DFT results

Within r2SCAN, of the electrons alone, TlCaBr3 [Cmcm] is found to have a birefringence of 0.006 and a refractive index of 1.946.
half-Heusler HfRuSb was studied in anisotropic Eliashberg theory in PBEsol, where its superconducting temperature by anisotropic Eliashberg theory equals 2.4 K.
Ti2PH2 [P-3m1] was studied in r²SCAN, where its net moment equals 0.00 μB/atom.
monoclinic Na3YCl6 was studied in r2SCAN, of the electrons alone, at long wavelengths, where its refractive index equals 1.627 and its birefringence equals 0.010.
MgCd2As2 [P-3m1] was studied in HSE, where its computed least direct gap equals 0.61 eV.
NaBeF3 [P21] was studied in r2SCAN+rVV10, where its density equals 2.57 g/cm³ and its cohesive energy equals 4.87 eV/atom.
Within r2SCAN+rVV10, CuFeS2 [P-4m2] is found to have a holes' distance to the next band at their edge of 0.12 eV, an electrons' least distance to the next band, among the states near their edge of 0.18 eV and a holes' least distance to the next band, among the states near their edge of 0.12 eV.
Within r²SCAN, Sc3ZnO [Pm-3m] is found to have a computed band gap of 0.00 eV.